Within r2SCAN on HSE06 geometries, vanadium at the silicon position next to chlorine at the carbon position in 4H-SiC (P6₃mc, no. 186) (4H polytype, charge 0, spin 1, on the quasi-cubic site of C and the quasi-cubic site of Si, about Cs symmetry) is found to have a sum of C atomic spin populations of 0.08 electrons, a sum of Cl atomic spin populations of 0.04 electrons, a sum of Si atomic spin populations of 0.13 electrons and a sum of V atomic spin populations of 1.75 electrons.